First-principles data

| Compound | Space group | Case | Functional | Remark | Result |
|---|---|---|---|---|---|
| InAl2PAs2 | Imm2, no. 44 | under 1 GPa | r2SCAN | - | average volume per atom 23 Å3/atom |
| KSeO2F | P21/m | - | PBEsol | - | calculated minimum direct band gap 3.331 eV |
| PbCl4 (lead tetrachloride) | I-42m, no. 121 | under 4.5 GPa | PBEsol+D3(BJ) | without LO-TO splitting | maximum zone-center phonon frequency (no LO-TO splitting) 345 cm-1 |
| Pd9CdIn2 | P-3m1, no. 164 | - | r2SCAN | - | D_calc 11.27 g/cm³; average nearest-neighbor distance 2.812 angstrom; lattice constant a 5.652 angstrom; c-axis lattice parameter 6.920 angstrom; average distance between In and its 12 nearest neighbours 2.823 angstrom; average distance between Cd and its 12 nearest neighbours 2.832 angstrom |
| ordered SrS0.25Se0.75 | P4/mmm, no. 123 | - | SCAN | - | harmonic average of the effective mass of holes over crystal directions 0.492 mₑ |
| BaSrPb2O6 | I-42m, no. 121 | - | r2SCAN | - | average volume per atom 15 Å3/atom |
| BaB2HfO6 | R-3, no. 148 | uniaxial strain ε = -1% along [11-20] | HSE06 | - | c-axis lattice parameter 17.29 angstrom; D_calc 5.497 g/cm³; average nearest-neighbor distance 1.579 angstrom; minimum first-shell distance around B 1.368 angstrom; longest B bond length in the first coordination shell 1.370 angstrom; mean ε_trans 0.406 % |
| GeNb2GaSb2 | P-4m2, no. 115 | - | PET-OMat-S (machine-learned potential) | - | bulk elastic modulus 113 GPa |
| MnV3Se8 | P-3m1, no. 164 | - | rVV10 | - | formation energy from the elements -0.6 eV/atom |
| BaPbCdO2Cl2 | Cm, no. 8 | - | SCAN+rVV10 | - | calculated minimum direct band gap 3.055 eV |
| NiCd | Pnma, no. 62 | - | HSE06 | without LO-TO splitting | maximum zone-center phonon frequency (no LO-TO splitting) 205 cm-1 |
| MgAu2ZnAl | P3m1, no. 156 | - | PET-MAD-S 1.6 (machine-learned potential) | - | elastic constant C44 19.63 GPa; Poisson's ratio (Hill) 0.338; longitudinal acoustic velocity (polycrystalline average) 3.854 km/s; S-wave velocity of the polycrystalline material 1.908 km/s; θD from the mean sound velocity 243.1 K |